Calculated properties

| Formula | Space group | Case | Theory | Remark | ¹³C Fermi contact term a [MHz] | b(¹³C) (where A∥ = a + 2b) [MHz] |
|---|---|---|---|---|---|---|
| carbon | Fd-3m, #227 | substitutional lithium impurity (LiC), charge -2, spin 1/2, about C3v symmetry, nucleus: C with 3 C at 1.47 to 1.50 Å and 1 Li at 1.70 Å, 2.8 Å from the atom with the most spin, mean of 3 alike | r2SCAN on HSE06 geometries | in a test radical the isotropic part was over 25% off the all-electron value | 21.6 | 10.3 |
| 4H-silicon carbide | - | pair made of hydrogen in an interstitial position and a gallium-on-silicon substitution (H_i–Ga_Si), 4H polytype, charge -1, spin 1/2, on the quasi-cubic site of Si, about Cs symmetry, nucleus: C with 4 Si at 1.88 to 1.91 Å, 2.3 Å from the atom with the most spin | r2SCAN on HSE06 geometries | this charge is never the stable one; in a test radical the isotropic part was over 25% off the all-electron value | 22.0 | 4.45 |